First-principles data

intermetallic BaTaIr (space group P4/nmm) / r2SCAN meta-GGA / volume: 27.8 A^3/atom
PbCdSn₂S₄ (lead cadmium tin sulfide) (space group Pm), point defect V_{S}× (next to 4 Pb and 2 Sn), 32-atom cell / BEEF-vdW / computed highest occupied to lowest unoccupied eigenvalue gap: 0.059 eV
Cu2ZnGeTe4 (space group I-4) / PBE0-1/3+SOC (remark: doubtful) / computed widest gap in the density of states around EF: 1.640 eV
FrScSe₂ (francium scandium selenide) (space group P6₃/mmc), (112̄0) surface, 6.0 Å film / HSE06 hybrid DFT / computed minimum direct energy gap: 2.167 eV
ordered Ba₀.₅Sr₀.₅Al (space group Cmcm) / MS1 / computed Eg: 0.00 eV
In₂AuCoSb₂ (indium gold cobalt antimonide), film, in (112̄0) orientation,, about 9 Å thick (on the ordered crystal's own axes), with Sn for the outermost In / rev-vdW-DF2 / work function: 4.63 eV
Na4AgCl5 (space group R-3m), (11-20) surface, 7.9 Å film / DFT (PBEsol) / average distance from each atom to its closest neighbor: 2.656 Å / film thickness measured between the outermost atomic centers: 6.157 Å / smallest interatomic separation: 2.469 Å
K2PdNiH6 (space group P-3m1), (11-20) surface, 5.6 Å film / r2SCAN meta-GGA / IP: 2.17 eV
TiVW₄N₆ (titanium vanadium tungsten nitride) (space group Pm), point defect O_{N} (site 4 of 6), 1 in 12 / r2SCAN meta-GGA / substitution energy: -0.11 eV
CoNi3B4 (space group Pm) / RPA@r2SCAN / E_mix (ref. CoB and NiB, both Pnma): 1.470 meV atom⁻¹
IrPTe (space group Pmn2₁) / DFT (PBEsol) (remark: doubtful: the gap is so narrow that the bands may be inverted) / average electron effective mass: 0.47 m_0
intermetallic Ti₂Ag₃ (space group I4/mmm) / r2SCAN meta-GGA / net magnetic moment μ: 0.44 Bohr magnetons per atom
intermetallic ZnSn₂ (space group Fm3̄m), point defect Hᵢ×, 24-atom cell, Sn-rich / PET-OMat-S (machine-learned potential) / formation energy E_f: 1.00 eV
VNiGe (vanadium nickel germanide) (space group Pnma), (001) surface, 10.5 Å film / DFT (PBEsol) / E_surf: 2.35 J/m^2
intermetallic Hf₂PdCu(110) slab (space group P4/mmm), 6.9 Å film / HSE06 hybrid DFT / computed Eg: 0.00 eV
Rh5Zn (space group P4/mmm), (101) surface, 5.2 Å film / DFT (PBEsol) / near-Fermi-level density of states (DOS, window half-width ≈ 0.2 eV): 1.646 states/eV per atom